Simulation summary

## aqueous oxidation of the Si-H bond of Si-H on the dimer of a nine-atom cage cut from Si(100) and capped with H (a cluster model of silicon) by HO2⁻, microsolvated by 3 additional H2O, c(etchant) = 1 mol/L, oxidation in multiple steps
PBE0-D3(BJ)/SMD//B3LYP-D4 results
remark: this method missed its lab check
Gibbs free energy barrier at 25 °C (largest rise from the reactants or any preceding minimum): 68.9 kJ/mol
log₁₀(k_TST/s⁻¹) per bond (25 °C, [etchant] = 1 M): 0.7

## CoH(PF3)4 adsorbed on the Si-terminated CoSi2(111) surface
r²SCAN+rVV10//rev-vdW-DF2 results
remark: the same calculation in rev-vdW-DF2 missed its lab check
adsorption energy (negative values indicate binding): -0.61 eV
formation energy taking Co(s), HF(g), PH3(g) and H2(g) as the reference states: -9.04 eV

## rhombohedral phosphorus, r²SCAN geometry
LAK + Boltzmann transport with a constant mean free path results
remark: not checked against measurements; without dispersion, so weakly bound layers or chains may lie too far apart
relative resistivity change in a transverse magnetic field (orbital effect, averaged over three axes, B times mean free path of 100 T nm): 3.1 %
relative resistivity change in a transverse magnetic field (orbital effect, averaged over three axes, B times mean free path of 1000 T nm): 91 %
orbital contribution to the longitudinal magnetoresistance at Bλ = 100 T nm, averaged over x, y and z: 1.4 %
orbital contribution to the longitudinal magnetoresistance at Bλ = 1000 T nm, averaged over x, y and z: 33 %

## amorphous SiO2 with 4.1 OH per 100 Å² of surface, TiCl4 adsorbed on a full inhibitor layer of bis(dimethylamino)dimethylsilane (bound by SiMe2(NMe2)2 + H* → SiC4H12N* + C2H7N; 2.1 per nm²), less one molecule per cell,, 1.45 nm² periodic slab, gas held at 10 Pa
transition-state theory on HSE06-D3(BJ)//r²SCAN+rVV10 results
remark: not checked against measurements; one patch of a glass that a learned potential made; the reference layer relaxed to a lower form; the slab has a lower form; with estimated vibrations
log10 of the equilibrium fractional coverage of the molecular (non-dissociated) precursor state at 250 °C, ignoring its reactions: -7.0

## Ru(0001) (clean surface), C atom (in C12H10Mo; bonded to H and 2 C, and to 2 Ru of the surface) of reacted Mo(C6H6)2 (split into C12H10Mo (on Ru) and 2 × H (on Ru)), adsorption density 0.99 nm⁻²
PBEsol ΔSCF on r²SCAN+rVV10 geometries results
remark: its lab check passed, but had no case like this; other products may be lower
C 1s core-electron binding energy (CEBE) from EF on a scale anchored to one measured line: 284.87 eV

## β polymorph of Ga2O3 (C2/m) with 9.5×10²⁰ chlorine atoms per cm³ in place of 1.67% of its oxygen atoms, periodic array of neutral dopants, site beside 3 Ga (1 of them tetrahedral), at the undoped r2SCAN lattice, no spin-orbit coupling
TASK on r²SCAN geometries results
remark: not checked against measurements
band velocity at the Fermi surface normalized to the undoped band's (corrected for the dopant array's band folding): 0.99
Fermi-surface spectral weight of the unfolded band: 98 %
Cl character of the band at the Fermi surface: 0.9 %
fraction of the band on the replaced host atom prior to doping, at the Fermi surface: 0.8 %

## single Pb atom on freestanding pristine monolayer TaS2 in the 1H phase
rev-vdW-DF2 results
remark: the same calculation in r2SCAN+rVV10 missed its lab check
binding energy at the most stable site, relative to the free atom (positive = bound): 3.78 eV
energy of the transition state for crossing the sheet, with the free atom as zero: 2.62 eV
energy relative to bulk Pb at its deepest site: -0.63 eV
energy relative to bulk Pb at the transition state for passing through: 5.77 eV

## N-for-O substitution in amorphous In-Ga oxide with 1 In to every 2 Ga, at an O site originally bonded to Ga at 1.79 Å, Ga at 1.83 Å
HSE06 results
remark: a learned potential made the glass; not checked against measurements, and a related check on crystals missed; one site in one model
reaction energy for filling the oxygen vacancy with ½N2 (charge state 0 → -1, Fermi level at the CBM, negative if favorable): 0.77 eV
reaction energy for filling the oxygen vacancy with ½N2 (charge state +2 → -1, Fermi level at the CBM, negative if favorable): -1.67 eV

## Y2Si2O7 in non-crystalline form, reaction Y-O + H2O → Y-OH + H-O of one molecule with one Y-O bond, at one 2.37 Å bond picked as typical, with the attacked Y bonded to 7 O, and the leaving O to 1 Si and 2 Y at angles of 87° and 129° to the bond, with the molecule beside it, before it reacts
r²SCAN+rVV10 results
remark: a learned potential made the glass; other bonds change too
Y–O distance (attacked atom to leaving atom): 2.65 Å
Y···O separation of the attacked centre and the guest molecule's O: 2.45 Å
O–H distance (O from the molecule, H the transferred atom): 0.98 Å
interatomic distance between the departing O and the migrating H: 2.36 Å

## the gas-phase reaction SeMe(OSiMe3) → SeMe + OSiMe3
PBE0-D3(BJ) results
Se-O bond length to the leaving ligand in the reactant: 1.797 Å
Wiberg-Mayer bond order to the leaving group (total): 0.86
relaxed force constant of the breaking bond: 350 N/m
Bader charge of the leaving ligand in the reactant: -0.50 e
vertical electronic dissociation energy (unrelaxed fragments): 286 kJ/mol

## gas-phase ion-pair formation e⁻ + SnH3(iPr) → SnH2(iPr)⁺ + H⁻ + e⁻
r²SCAN-D4//ωB97X-D3(BJ) results
remark: not checked against measurements
Eth (thermochemical, 0 K): 9.42 eV

## IrCp(CO)2 adsorbed on Ir(211)
r²SCAN+rVV10//rev-vdW-DF2 results
remark: the same calculation in rev-vdW-DF2 missed its lab check; a pose with a barely broken bond is lower; some starts fell apart, so it may be short-lived
adsorption energy (negative values indicate binding): -5.51 eV
formation energy taking Ir(s), CH4(g), H2O(g) and H2(g) as the reference states: 6.11 eV

## the gas-phase dissociative electron attachment e⁻ + IrCp(py) → Ir(py)⁻ (as loosely held pieces) + Cp, py: pyridine
r²SCAN-D4//ωB97X-D3(BJ) results
remark: not checked against measurements; a ground state's spin is unsure
Eth (thermochemical, 0 K): 4.48 eV

## parallel-plate capacitor of wurtzite-type Al0.67Sc0.33N(0001) with both Al(111) plates grounded, 8 cation planes thick, ordered alloy with zigzag chains of the rarer cation, fcc Al strained to fit the film, abrupt single-domain model, with 1/3 H added for each outermost cation at its top interface, polarized toward the top interface
r²SCAN+rVV10 results
remark: not checked against measurements; an electrode reconstructed; an electrode reconstructed in the reference capacitor; includes any change in the interface's reconstruction
energy change from the stoichiometric interface (relative to H2 at 0 K, uncorrected): -0.12 eV per H added

## Rh(111) (clean surface), N atom (in C2CoNO3; bonded to O and Co) of reacted Co(CO)3(NO) (split into C2CoNO3 (on Rh) and CO (on Rh)), adsorption density 1.01 nm⁻²
RPBE ΔSCF on r²SCAN+rVV10 geometries results
remark: its lab check passed, but had no case like this; other products may be lower
N 1s core-electron binding energy (CEBE) from EF on a scale anchored to one measured line: 400.02 eV

## wurtzite GaN with Mg on 4.17% of the cation sites and Nb on 2.08% of the cation sites, stress-free, one quasi-random Ga45Mg2NbN48 cell
r²SCAN+rVV10 results
remark: not checked against measurements
longitudinal sound velocity v33^D: 8.01 km/s

## Heusler Ni2ZrAl, single-crystalline, (111) top surface, in-plane current with I ⟂ [10-1], specularity parameter p = 0 at all surfaces
RPBE + a Boltzmann size-effect model results
remark: not checked against measurements; its bulk resistivity comes from a calculation that missed its lab check; the lattice has imaginary phonons at 295 K in one or more functionals
square-wire resistivity at 295 K and 5 nm linewidth: 81.2 μΩ-cm
square-wire resistivity at 295 K and 10 nm linewidth: 69.7 μΩ-cm
square-wire resistivity at 295 K and 20 nm linewidth: 64.3 μΩ-cm

## diamond cubic silicon [Fd-3m, cubic], defect pair of a substitutional In atom and the O interstitial, charge +1, Cs symmetry, local vibrational mode: the 2nd highest of 2, mainly a stretch of Si-O
RPBE at r²SCAN's lattice results
remark: the structure may be metastable in r2SCAN
harmonic wavenumber for a supercell of 64 lattice sites with single-k-point sampling: 591 cm-1

## magnesium fluoride [P42/mnm, tetragonal], (100) slab, rutile form, slab 18.4 Å thick, relaxed with (1×1) periodicity, cleavage between atomic layers separated by 0.49 Å, top and bottom terminated by F
r2SCAN results
remark: on a k-mesh that may miss the band edges
calculated slab Eg (incl. surface states): 7.54 eV

## hexagonal germanium dioxide, H interstitial
HSE06 results
remark: not checked against measurements
maximum stable charge state: 1 e
lower limit of the stable charge states: -1 e

## amorphous In-Ga-Zn oxide (In:Ga:Zn = 1:3:2), O atom (bonded to 1 In, 1 Ga and 1 Zn at 1.83 to 2.13 Å), defect-free, quenched sample 7
r2SCAN results
remark: such values missed their lab check; a learned potential made the glass
¹⁷O QCC (C_Q): 4.76 MHz
ηQ: 0.87

## amorphous SiOCN with 11% H (modelled as Si40O40N18C10H14), reaction Si-O + H2 → Si-H + H-O of one molecule with one Si-O bond, at one 1.63 Å bond picked as typical, with the attacked Si bonded to 3 O and 1 C, and the leaving O to 2 Si at an angle of 160° to the bond, before the molecule comes
r²SCAN+rVV10 results
remark: the glass is a bond-switching model
QTAIM charge of the attacked Si center: 3.14 e
AIM charge on the departing oxygen atom: -1.64 e

## perovskite LaScO3, (001) film at +2% biaxial strain, space group P21/m, pseudocubic axes a ≤ b, single domain at 0 K and fixed strain
PBEsol results
remark: not checked against measurements
large-signal εr (E ⊥ film plane, ±1 MV/cm): 29.7
out-of-plane polarization change ΔP⊥ under an applied field of 1 MV/cm: 2.54 μC/cm²
out-of-plane Wst at 1 MV/cm: 1.27 J/cm³

## surface reaction Ta(C2H5)Br4_ads + H_ads → TaBr4_ads + C2H6_ads on Al-terminated Al3Ta(110)
harmonic transition-state theory on RPBE//rev-vdW-DF2 results
remark: a lower minimum lies just before the saddle
log10(kf/s⁻¹) at 200 °C, per site at unit coverages: 8.7
log10(kf/s⁻¹) at 300 °C, per site at unit coverages: 9.5
log10(kf/s⁻¹) at 400 °C, per site at unit coverages: 10.0